Task: estimate the r²SCAN with spin-orbit coupling, self-consistent result for Fe5B2P (I4/mcm).
Answer: magnetocrystalline anisotropy energy (MAE) per magnetic atom from self-consistent r²SCAN calculations 0.016 meV